Crystal  System  Theory  Remark  Result
Si(100)-(2×1) with 0.5 ML NH₂ and 0.5 ML H (one of each on every dimer, NH₂ all on one side of the row)  band of the rock of NH2 bonded to Si (4 modes per cell) at the reacting site before the step N-H* + HfCl4 → N-HfCl3* + HCl, 1.2 nm² cell  GGA-PBEsol  not checked against measurements; rough, from few k-points  IR band intensity per simulation cell (sum over both field directions parallel to the surface) 380 km/mol
amorphous SiO₂ surface with 4.1 OH groups per nm²  band of the rock of CH3 bonded to N (mixed with the N-C stretch of CH2 bonded to C and N; rock of CH3 bonded to C; the higher in wavenumber of 2 such; 2 modes per cell) at the reacting site after the step O-H* + Hf(NEtMe)4 → O-Hf(NEtMe)3* + HNEtMe, 1.5 nm² cell  rev-vdW-DF2  not checked against measurements; one small patch, and a learned potential made the glass; the product may have lower forms  IIR per cell (E ⊥ surface) 0.8 km/mol